Calculated properties

Formula  Symmetry  Case  Method  Remark  Result
SrNi2Al9  P6/mmm  (20-21) surface, ending in NiAl over 2 Al  r²SCAN  -  γ_surf 1.00 J m⁻²
BaCo₀.₂₅Cr₀.₇₅P₂O₇  P1̄, triclinic  configurationally random alloy  r2SCAN+U  -  cell volume per atom 13.2 Å³ per atom
tungsten molybdenum nickel boride (WMoNiB₂)  Imm2, orthorhombic  (011)-oriented surface, outermost layer MoB, subsurface WB  r²SCAN  -  E_vac − E_F 3.95 eV
CsV3O6(SeO3)2  P63  (10-10) surface, ending in 2 O over O  r²SCAN  -  γ_surf 0.45 J m⁻²
B1 aluminum nitride (110)  -  outermost layer a half layer of AlN, subsurface AlN  r²SCAN  -  height of occupied surface states above the valence-band maximum (VBM) 0.10 eV; energy of the lowest unoccupied surface state below the CBM 2.39 eV; isotropic surface stress f (tensile positive) 1.4 N/m
Be2Ge2AsP3  C2  interstitial H, in the growth that favours it most  r2SCAN with HSE06 band edges  -  defect formation energy E^f for a mid-gap Fermi level 1.92 eV
magnesium zinc sulfide (MgZn₄S₅)  P3m1, trigonal  Zn-on-Mg antisite (Zn_{Mg}), 1a site (0, 0, 0.2), most favorable growth conditions for the defect  r2SCAN with HSE06 band edges  Its formation energy is below zero at every Fermi level, so either the crystal takes up this defect in bulk, or a competing phase that would limit it isn't listed  defect formation energy E^f for a mid-gap Fermi level -0.11 eV
ZnInAsTe  R3m  Te vacancy  DD-RSH-CAM  further charges may be stable  charge-state transition level (2+/0) referenced to the VBM 0.77 eV; charge-state transition level (2+/0) under the CBM 0.44 eV
BaHf2O5  C2/m  Nb on Hf's site, site 4i at 0.46 0 0.29  r2SCAN with HSE06 band edges  -  number of unpaired electrons per defect of charge +1 0.00; number of unpaired electrons per defect of charge 0 1; number of unpaired electrons per defect of charge -1 0.00
Ge₅Te₄S (100)  Imm2, orthorhombic  outermost layer Ge₅Te₄S, subsurface Ge₅Te₄S  r2SCAN+rVV10  -  isotropic surface stress f (tensile positive) 0.9 N/m
copper beryllium tin sulfide (Cu₂BeSnS₄)  I4̄2m, tetragonal  N dopant on a S site (N_{S})  DD-RSH-CAM  -  acceptor ionization energy (0/-) 1.13 eV; charge-state transition level (0/-) under the CBM 0.40 eV
beta-Al₂Ca₃N₄  -  Mg dopant on an Al site (Mg_{Al})  r2SCAN with HSE06 band edges  further charges may be stable  number of unpaired electrons per defect of charge 0 1; number of unpaired electrons per defect of charge -1 0.00
InSiTe₃ (101̄1)  P3̄1m, trigonal  outermost layer Te, subsurface In  r2SCAN+rVV10  -  γ_surf 0.33 J m⁻²
BaCo₂P₂O₈ (0001)  R3̄, rhombohedral  outermost layer a half layer of Ba, subsurface O  r2SCAN+U  -  γ_surf 0.71 J m⁻²
Cs5Sr  Cmmm  Cs and Sr on each other's sites, charge: 0  r²SCAN  -  ΔE for site exchange of a nearby atom pair -0.13 eV
pyrochlore thulium titanate  -  vacancy on the Tm sublattice (V_{Tm})  r2SCAN with HSE06 band edges  further charges may be stable; 4f levels left out  charge-state transition level (3+/2+) referenced to the VBM 0.87 eV; charge-state transition level (3+/2+) under the CBM 3.54 eV; charge-state transition level (2+/3-) referenced to the VBM 0.96 eV; charge-state transition level (2+/3-) under the CBM 3.45 eV
Ba₄B₂ON₄  Cmce, orthorhombic  Co dopant on a Ba site (Co_{Ba}), site (0, 0.19, 0.31), multiplicity 8, Wyckoff letter f  r2SCAN with HSE06 band edges  -  number of unpaired electrons per defect of charge +1 4; number of unpaired electrons per defect of charge 0 3; number of unpaired electrons per defect of charge -1 2; number of unpaired electrons per defect of charge -2 1; number of unpaired electrons per defect of charge -3 0.00
cobalt orthoborate kotoite (001)  -  outermost layer Co, subsurface 2 O, from the bulk band edges  r2SCAN+U  -  electron affinity (EA) 2.56 eV
silicon-I  -  Zn interstitial (Znᵢ)  r2SCAN with HSE06 band edges  further charges may be stable  number of unpaired electrons per defect of charge +1 1; number of unpaired electrons per defect of charge 0 0.00
magnesium zinc selenide (MgZn₃Se₄)  I4̄2m, tetragonal  Zn interstitial (Znᵢ)  r2SCAN with HSE06 band edges  further charges may be stable  zero-phonon line for hole capture in charge state +1 2.15 eV; d_FC (hole capture, initial charge state +1) 0.54 eV; average phonon energy for hole capture in charge state +1 24 meV; S (Huang–Rhys, lower bound) for h⁺ capture at q = +1 22.6; ΔE_b (classical, nonradiative hole capture, q = +1) 1.19 eV; PL band maximum ħω_max for radiative capture of a VBM hole in charge state +1 1.61 eV
V₂O₁₁Se₂  C2/c, monoclinic  Cl dopant on an O site (Cl_{O}), site (0.15, 0.12, 0.91), multiplicity 8, Wyckoff letter f  r2SCAN with HSE06 band edges  -  zero-phonon line for hole capture in charge state 0 2.48 eV; d_FC (hole capture, initial charge state 0) 0.65 eV; average phonon energy for hole capture in charge state 0 86 meV; S (Huang–Rhys, lower bound) for h⁺ capture at q = 0 7.6; ΔE_b (classical, nonradiative hole capture, q = 0) 1.30 eV; PL band maximum ħω_max for radiative capture of a VBM hole in charge state 0 1.84 eV
Cd₄TeSe₂S  I4̄2m, tetragonal  vacancy on the S sublattice (V_{S})  HSE06  -  charge-state transition level (2+/0) referenced to the VBM 1.01 eV; charge-state transition level (2+/0) under the CBM 0.55 eV
zirconium molybdate (001)  C2/m, monoclinic  outermost layer O, subsurface Mo  r2SCAN+rVV10  -  computed surface electronic gap 3.31 eV
monoclinic zirconia  P2₁/c, monoclinic  La-Y pair (La_{Zr}–Y_{Zr})  HSE06  shallow levels aren't counted  lowest stable charge state q_min -2 e